We ran PBEsol on NaIn₃ [Pm-3m] (keeping the NaPb₃ lattice) (remark: doubtful: the k-mesh, or the interpolation on it, may be too coarse) and found that its DOS within ~0.2 eV of E_F is 0.537 states/eV per atom. We ran PBE+U on Lu2MnO4 [P4/ncc] and found that its unit-cell parameter a is 7.914 Å and its lattice constant c is 5.857 Å. We ran PBE on Cs₂AuAlI₆ [P4/mmm] and found that its volume is 40.9 A^3/atom. When ordered Ge₀.₅Si₀.₅O₂ [Imm2] is calculated with PBE (remark: doubtful), the orientationally averaged effective hole mass (harmonic average) is 2.215 m₀. When 4H-SiC [P6₃mc] (biaxial ε_∥ = -0.5%, (10-10) plane) is calculated with HSE06@PBE, the calculated smallest direct gap is 4.404 eV. Measurements on unstrained SiC (3C, F-43m) find a smallest direct gap of 6.0 eV (298 K). When a sheet of GaSe is calculated with HSE06, the CBM depth below vacuum is 3.44 eV. When ordered Cd₀.₇₅Hg₀.₂₅Te [R3m] is calculated with PBE, the unit-cell parameter a is 4.689 Å, the lattice constant c is 45.88 Å, the crystallographic density D_x is 5.976 g/cm3 and the mean nearest-neighbor separation is 2.869 Å. When double perovskite Cs2AgInBr6 [Fm-3m] is calculated with PET-OMAD-S (machine-learned potential), the bulk modulus B_0 is 27 GPa.